Computed values

compound & symmetry & system & method & remark & static ε_r \\
\hline
CsLuTeSe & R3m & - & DFT (r2SCAN) & - & 12 \\
Be2 Cd1 Te4 Zn1 & P3m1 & - & r2SCAN+D3(BJ)-ATM & - & 9 \\
Ca3 Ga2 P4 & C2/c & - & DFT (PBEsol) & doubtful & 20 \\
BeZn3Te4 & I-42m & -1% biaxial strain in the (001) plane & DFT (PBEsol) & - & 11 \\
Ag2 F6 K1 Rh1 & R-3 & - & DFT (PBEsol) & - & 7 \\
Ge1 Mg2 N4 Sn1 & I-4 & - & DFT (PBEsol) & - & 10 \\
Ga3 O7 V1 & R3m & biaxial ε_∥ = +2%, (11-20) plane & DFT (PBEsol) & - & 11 \\
Mg5 Se2 Te3 & I-4m2 & ε_[001] = +1.6%, uniaxial & DFT (r2SCAN) & - & 7 \\